{"compound": "non-crystalline In–Ga–Zn oxide with [In]:[Ga]:[Zn] = 1:1:2", "system": "Zn atom (neighbours O at 2.05, 2.06, 2.07, 2.10 and 2.31 Å; nearest metal Zn at 2.82 Å), quenched sample no. 5, free of defects", "method": "DFT (r2SCAN)", "remark": "not checked against measurements; a learned potential made the glass", "initial-state zinc 1s core-electron binding energy minus its mean value in the film without defects [eV]": 0.36}
{"compound": "(001)-oriented SrVO₃/P4mm-BaTiO₃/SrVO₃ heterostructure with SrO-terminated electrodes under short-circuit boundary conditions", "system": "17 cation planes thick, ending in TiO2, cubic perovskite SrVO3 strained to fit the film, abrupt single-domain model, planes counted from the interface that the polarization points away from", "method": "r2SCAN+rVV10", "remark": "not checked against measurements", "cation–anion polar displacement along the film normal in cation plane 1 [Å]": 0.13, "cation–anion polar displacement along the film normal in cation plane 2 [Å]": 0.09, "cation–anion polar displacement along the film normal in cation plane 3 [Å]": 0.11, "cation–anion polar displacement along the film normal in cation plane 4 [Å]": 0.09, "cation–anion polar displacement along the film normal in cation plane 5 [Å]": 0.11, "cation–anion polar displacement along the film normal in cation plane 6 [Å]": 0.09}
{"compound": "α-quartz silicon dioxide", "space_group": "P3₂21", "system": "H at an interstitial site, charge -1, C1 symmetry, local vibrational mode: the 2nd highest of 3, a bend or wag of H across its bond to Si", "method": "PBEsol at r2SCAN's lattice", "remark": "may lie within the host's longitudinal optical band", "harmonic frequency [cm^-1]": 1235}
{"compound": "titanium trialuminide", "space_group": "I4/mmm", "system": "D0_22 structure", "method": "RPBE on rescaled r2SCAN geometries", "remark": "not checked against measurements", "bulk Sharvin conductance per unit area in the [11̄0] direction at room temperature [×10¹⁵ S/m²]": 0.479}
{"compound": "a shorted capacitor of wurtzite Al0.75Sc0.25N (0001) between Hf(0001) electrodes", "system": "8 cation planes thick, ordered alloy with zigzag chains of the rarer cation, hcp Hf strained to fit the film, single domain, planes counted from the interface that the polarization points away from", "method": "r2SCAN+rVV10", "remark": "not checked against measurements; an interface reacted", "average cation Bader charge in cation layer 1 [e]": 1.15, "average cation Bader charge in cation layer 2 [e]": 2.24, "average cation Bader charge in cation layer 3 [e]": 2.26, "average cation Bader charge in cation layer 4 [e]": 2.26, "average cation Bader charge in cation layer 5 [e]": 2.26, "average cation Bader charge in cation layer 6 [e]": 2.26}
{"compound": "the gas-phase dissociation ZrCl4(NHMe2)⁻ → ZrCl4⁻ + HNMe2", "method": "ωB97M-V//ωB97X-D3(BJ)", "remark": "not checked against measurements", "fragmentation energy at 0 K [eV]": 0.77}
{"compound": "gaseous ReF", "method": "PBE0-D3(BJ)", "remark": "a ground state's spin is unsure", "Re-F bond distance, center to ligand [Å]": 1.828, "IAO atomic charge at the Re center [e]": 0.47, "net atomic charge of the central rhenium atom by Bader partitioning [e]": 0.62}
{"compound": "CuAl", "space_group": "C2/m", "system": "native Al interstitial, β = 125° cell, defect forces one Cu out of its lattice position", "method": "r2SCAN + defect scattering theory", "remark": "not checked against measurements; less reliable, as a host atom has left its site", "direction-averaged residual resistivity per atomic percent in the dilute limit [μΩ cm per at.%]": 6.61, "Δρ0,a/c in the dilute limit [μΩ cm per at.%]": 8.11, "b-axis residual resistivity per atomic percent in the dilute limit [μΩ cm per at.%]": 5.08, "dilute-limit defect resistivity per at.% for current along c [μΩ cm per at.%]": 6.20}
{"compound": "polar orthorhombic (Pca21) Hf0.5Zr0.5O2 with Ti on 6.25% of the cation sites", "system": "(001) film at +3% biaxial strain, one quasi-random Hf15Zr15Ti2O64 cell, lowest unconstrained path found for polarization reversal in 32 formula units", "method": "HSE06 on r2SCAN+rVV10 geometries", "computed energy gap (at the transition state) [eV]": 4.78}
{"compound": "[Fe(C₂H₇NO)(H₂O)₅]³⁺(aq)", "system": "octahedral, sextet, ligand bound by 1 alcohol O, protonated at amine N; ligand, in any protonation state: ethanolamine", "method": "B3LYP-D4/C-PCM with no outer waters", "bond length from Fe to the ligand's alcohol O [Å]": 1.795, "d_min(Fe–OH2) [Å]": 2.087, "longest Fe–OH2 bond length [Å]": 2.162}
{"compound": "CHCCHC* dissociation to 2 CHC* on Ru(0001)", "method": "optB88-vdW//rev-vdW-DF2", "remark": "not checked against measurements", "ΔrE for separately adsorbed species [eV]": 0.06}
{"compound": "germanium", "system": "O at an interstitial site neighboring a lattice vacancy, at the measured lattice, charge -1, spin 1/2, about Cs symmetry, nucleus: O with 2 Ge at 1.84 Å, part of the defect, 2.89 Å from the atom with the most spin", "method": "DD-PBE0 on HSE06 geometries", "remark": "probably depends on the cell's size; sensitive to the k-mesh", "oxygen-17 quadrupole coupling constant (QCC) [MHz]": -8.73, "Voronoi spin population of the atom [electrons]": 0.028}
{"compound": "diamond cubic Si", "space_group": "Fd-3m", "system": "interstitial N next to interstitial O, in its lowest form at each charge", "method": "hybrid DFT (HSE06)", "relaxation volume for q = +1, EF at the VBM [Å³]": 13.3, "relaxation volume at charge +1, Fermi level at the bottom of the conduction band [Å³]": 10.5, "min. slope of formation energy vs. (001) biaxial tensile strain across orientational variants of the defect, q = +1, EF = VBM [meV/%]": -197, "(dE_f/dε_∥)_max over orientations, (001) biaxial strain, tension positive, q = +1, EF = E_VBM [meV/%]": 87, "dE_f/dε for uniaxial stress ∥ [110] (ε > 0 in tension, q = +1, EF = E_VBM, min. over orientations) [meV/%]": -142, "max. dE_f/dε over orientations (uniaxial stress ∥ [110], tensile ε > 0, q = +1, EF = E_VBM) [meV/%]": 91}
{"compound": "glassy HfOF₂", "system": "reaction HfCl3* + F* + SiCl4(g) → HfCl4* + SiFCl3(g) at a top Hf atom (originally bonded to 6 F), 1.39 nm^2 surface supercell", "method": "RPBE//r2SCAN+rVV10", "remark": "not checked against measurements; a state may be metastable; one site of one small amorphous model", "reaction energy ΔE for taking up the ligand [eV]": 0.18}
{"compound": "(0001)-oriented α-Al₂O₃ with a hydroxylated surface, 15.3 bridge-bonded OH per nm²", "system": "reaction O-Hf(NEtMe)3* + H2O → O-Hf(NEtMe)2(OH)* + HNEtMe (co-reactant's ligand exchange; following O-H* + Hf(NEtMe)4 → O-Hf(NEtMe)3* + HNEtMe; the grafted Hf is bonded to one O and two OH of the surface), periodic surface cell, 1.37 nm²", "method": "transition-state theory on HSE06-D3(BJ)//r2SCAN+rVV10", "remark": "r2SCAN+rVV10 missed its lab check on barriers", "log₁₀ of the rate of crossing the barrier from the gas, per free site, in s⁻¹, at p = 1 Torr and T = 100 °C": -0.6, "log₁₀ of the rate of crossing the barrier from the gas, per free site, in s⁻¹, at p = 1 Torr and T = 200 °C": 0.1, "log₁₀ of the rate of crossing the barrier from the gas, per free site, in s⁻¹, at p = 1 Torr and T = 300 °C": 0.6, "log₁₀ of the rate of crossing the barrier from the gas, per free site, in s⁻¹, at p = 1 Torr and T = 400 °C": 0.9, "log10 of the rate constant in s⁻¹ from the adsorbed state at 100 °C": 2.3, "log10 of the rate constant in s⁻¹ from the adsorbed state at 200 °C": 4.5}
{"compound": "clean CoSi₂(111) with the surface stacking sequence Si/Co/Si", "system": "F atom (bonded to C; one of 3 alike) of intact adsorbed CF3COOH, θ = 0.91 nm⁻²", "method": "r2SCAN ΔSCF on r2SCAN+rVV10 geometries", "remark": "not checked against measurements; at best metastable, as a reacted form is lower", "F 1s binding energy shift relative to F bonded to C in gas-phase CF₃COOH (work function of the adsorbate-free surface added) [eV]": -1.42, "initial-state part of BE(F 1s) + Φ(adsorbate-free surface) − BE(1s of C-bonded F in CF₃COOH gas) [eV]": 0.41, "final-state term of ΔBE(F 1s) vs. F bonded to C in gas-phase CF₃COOH, after adding the work function Φ of the adsorbate-free surface [eV]": -1.83}
{"compound": "near-interface V_O, a-Al₂O₃ on bixbyite In₂O₃(001)", "system": "7.2 Å into the bixbyite In2O3 from interface 2, total charge +1, reaction: H in the O vacancy → the vacancy + H on a nearby anion", "method": "r2SCAN + transition-state theory with a kT/h prefactor", "remark": "one path at one site in one model; may include a change elsewhere in the stack; an end point may not be fully relaxed; not checked against measurements", "log10 kf (kf in s⁻¹, ZPE-corrected) at 125 °C": -4.5, "log10 kf (kf in s⁻¹, ZPE-corrected) at 400 °C": 2.9, "decadic logarithm of the ZPVE-corrected rate constant of the reverse reaction in s⁻¹ at 125 °C": 6.9, "decadic logarithm of the ZPVE-corrected rate constant of the reverse reaction in s⁻¹ at 400 °C": 9.6}
{"compound": "initially bare monoclinic HfO2(-111), after replacing 0.8 O per nm² by 2 F each", "system": "1.31 nm² cell", "method": "r2SCAN+rVV10", "number of back bonds broken in the simulation cell": 0.0}
{"compound": "CH₃CH₂OH on the (111) surface of copper", "method": "rev-vdW-DF2", "r_max(C–H), adsorbate-internal bonds [Å]": 1.11, "C–C bond distance in the adsorbate [Å]": 1.51, "C-O bond length of the adsorbed species [Å]": 1.46, "O-H bond length of the adsorbed species [Å]": 0.98}
{"compound": "amorphous Si3N4 with 4.3 NH2 and 4.3 NH per nm²", "system": "etch step (*N)3SiF + HF(g) + NH3(g) → (*N)2SiF2 + *NH + NH3(g) (HF breaking the Si-N back bond, with NH3 as the proton's relay), at the Si that starts bonded to F at 1.61, N at 1.74, N at 1.74 and N at 1.75 Å, whose 1.74 Å bond breaks, 1.16 nm² cell", "method": "transition-state theory on RPBE//r2SCAN+rVV10", "remark": "r2SCAN+rVV10 missed its lab check on barriers; a higher saddle may lie on the way; its edge-sharing tetrahedra may be unusually reactive; one patch of a glass that a learned potential made; one site of one small amorphous model; the surface is metastable, as it has a lower form", "log10 of the rate constant in s⁻¹ for reaction from the adsorbed state at 25 °C": -29.6, "log10 of the rate constant in s⁻¹ for reaction from the adsorbed state at 250 °C": -11.7, "log10 of the rate constant in s⁻¹ for reaction from the adsorbed state at 600 °C": -2.2}
{"compound": "reaction O2* → 2 O* on Sc/Si-terminated ScSi(010) (axes c < a < b)", "method": "rev-vdW-DF2", "remark": "this method missed its lab check; the program warned about an electronic state; it probably has a faster way to split", "barrier height from the adsorbed reactant to the transition state [eV]": 0.26, "transition-state level on the energy profile, with the gas-phase reactant as zero [eV]": -3.76}
{"compound": "4H-SiC(0001) with single-bilayer steps and hydrogen passivation everywhere but the reaction site", "system": "reaction NH3(g) → NH2* + H* (dissociative adsorption; NH2 goes to the Si atom and H to the C atom) at an atom of a step's edge and a top atom bonded to it (bare C and bare Si), periodic surface cell, 2.62 nm²", "method": "r2SCAN+rVV10", "d(N–Si) at the TS (bond formed) [Å]": 1.84, "d(H–C) at the TS (bond formed) [Å]": 1.59, "TS bond length of the N–H bond that is cleaved [Å]": 1.28, "lower bound on the imaginary vibrational wavenumber of the transition state [cm^-1]": 1454}
{"compound": "gas-phase reaction POCl3 + NH3 → POCl2(NH2) + HCl", "method": "ωB97M-V//PBE0-D3(BJ) in PySCF", "remark": "not checked against measurements", "reaction enthalpy at 298 K [kJ mol⁻¹]": -28.1}
{"compound": "melt-quenched amorphous InGaZnO₄ (quench rate 270 K/ps)", "system": "Zn atom (neighbours O at 1.89, 1.97 and 1.99 Å; H at 1.66 Å; nearest metal Zn at 2.84 Å; 1.66 Å from the defect) at an O vacancy holding one H (charge +1; as H on metal; the missing O was bonded to 2 In and 2 Zn; nearest metals Zn at 1.8 Å, Zn at 1.8 Å, In at 2.6 Å, In at 2.7 Å and Ga at 2.8 Å)", "method": "HSE06 on r2SCAN geometries", "remark": "such values missed their lab check; a learned potential made the glass", "⁶⁷Zn quadrupolar coupling constant C_Q [MHz]": 11.0, "quadrupolar asymmetry": 0.82}